[r2SCAN+rVV10] KNaNb2O4 (R-3m): V/N = 12 Å3/atom
[r2SCAN+rVV10] chalcopyrite cadmium silicon arsenide: density ρ = 5.09 g/cm3, energy relative to the most stable decomposition products = -48 meV per atom, cohesive energy (E_coh) = 3.26 eV atom⁻¹ [measured: density = 5.12 g/cm³ (chalcopyrite, 298 K, X-ray)]
[DFT-r2SCAN] vanadium pentoxide (V₂O₅) (I4₁, tetragonal): net spin moment = 0.0 μB/atom
[DFT-r2SCAN] Fe₄Co₂NiIr intermetallic (P4/mmm, tetragonal): energy relative to the most stable decomposition products = 61 meV per atom, N(EF) = 0.95 per eV per atom
[r2SCAN+rVV10] CuFeSiO4 (I-4): enthalpy of formation = -1.9 eV atom⁻¹
[DFT-r2SCAN] BeHF (I4̄m2, tetragonal): net spin moment = 0.0 μB/atom
[r2SCAN+rVV10] sodium lutetium hafnium oxide NaLuHf₂O₆ (Pmn2₁, orthorhombic): net spin moment = 0.0 μB/atom
[DFT-r2SCAN] cadmium vanadium oxide CdVO₃ (Cmcm, orthorhombic): density ρ = 4.35 g/cm3, energy relative to the most stable decomposition products = 25 meV per atom, cohesive energy (E_coh) = 4.96 eV atom⁻¹
[r2SCAN0] clinoenstatite (magnesium metasilicate): computed direct band gap = 8.11 eV, density ρ = 3.27 g/cm3, energy relative to the most stable decomposition products = -6 meV per atom [measured: density = 3.18 g/cm³ (monoclinic); MgSiO3 (enstatite, Pbca): band gap = 8.8 eV (300 K, normal-incidence specular reflectance)]
[r2SCAN+U] CrGe2O6 (Cmmm): density ρ = 5.76 g/cm3, energy relative to the most stable decomposition products = 16 meV per atom, N(EF) = 0.13 per eV per atom
[DFT-r2SCAN] plutonium iron silicide PuFe₂Si₂ (C2/m, monoclinic): enthalpy of formation = -0.4 eV atom⁻¹
[DFT-r2SCAN] RbInAl₂ intermetallic (C2, monoclinic): enthalpy of formation = -0.1 eV atom⁻¹
[DFT-HSE06] LaHfN₂F (I4/mcm, tetragonal): V/N = 14 Å3/atom
[DFT-r2SCAN] La₂Au intermetallic (Pnma, orthorhombic): computed energy band gap = 0.0 eV
[DFT-r2SCAN] cobalt zinc gallium germanide Co₂ZnGa₄Ge (C2/m, monoclinic): enthalpy of formation = -0.1 eV atom⁻¹
[DD-r2SCANH with spin-orbit coupling] monoclinic lanthanum borate: computed energy band gap = 7.7 eV
[DFT-HSE06] RuInGa intermetallic (Fdd2, orthorhombic): computed energy band gap = 0.2 eV
[r2SCAN+D4] Pt2TeCl6 (P-1): density ρ = 5.02 g/cm3, energy relative to the most stable decomposition products = 51 meV per atom
[HSE06, on the structure from r2SCANh, of the electrons alone, at long wavelengths] chalcopyrite CuBS₂: index of refraction calculated with HSE06 = 2.621, HSE06 birefringence = 0.043
[DFT-PBE] chromium disilicide (CrSi₂) (Fddd, orthorhombic): density ρ = 5.04 g/cm3, energy relative to the most stable decomposition products = 50 meV per atom, cohesive energy (E_coh) = 4.73 eV atom⁻¹, N(EF) = 0.04 per eV per atom [measured: CrSi2 (C40, P6222): density = 4.91 g/cm³]
[r2SCAN+rVV10] potassium zinc arsenide KZnAs (P6₃/mmc, hexagonal), gap: HSE06, wavelength: 800, thickness: 500: computed Kane energy at the minimum direct band gap = 8.52 eV
[DFT-HSE06] aluminum vanadate (AlVO₄) (Cmcm, orthorhombic): computed direct band gap = 4.75 eV
[r2SCAN+U] scandium vanadium fluoride Sc₂VF₉ (Cmmm, orthorhombic): net spin moment = 0.0 μB/atom
[r2SCAN0] silica (SiO₂) (Ima2, orthorhombic): computed energy band gap = 8.5 eV [measured: SiO2 (phase not stated): band gap = 9.0 eV (indirect)]